Calculated properties

According to DFT (r2SCAN), interstitial Ti in baddeleyite-type hafnium(IV) oxide (net spin 0 μB at charge +4 and 1 μB at charge +3) (remark: such values missed their lab check) has an emission width at 0 K (electron capture at charge +4) of 0.47 eV. At the DD-r²SCAN level, interstitial Ti in beta-trisilicon tetranitride (#176) (net spin 2 μB at charge 0 and 1 μB at charge -1, in a metastable form at charge 0) (remark: one charge is never the lowest (negative U); such values missed their lab check) shows an emission width at 0 K (electron capture at charge 0) of 0.44 eV and an emission width at 0 K (hole capture at charge -1) of 0.52 eV. According to HISS, a complex of a substitutional C impurity and a substitutional Zn impurity in c-elemental silicon (net spin 2 μB at charge 0 and 1 μB at charge -1) (remark: the spin is unsure; such values missed their lab check) has an emission width at 0 K (electron capture at charge 0) of 0.18 eV and an emission width at 0 K (hole capture at charge -1) of 0.16 eV. According to DFT (r2SCAN), Mg on the Si site in 4H-carborundum (#186) (on the quasi-cubic site of Si, net spin 2 μB at charge 0 and 1 μB at charge -1) (remark: such values missed their lab check) has an emission width at 0 K (electron capture at charge 0) of 0.28 eV.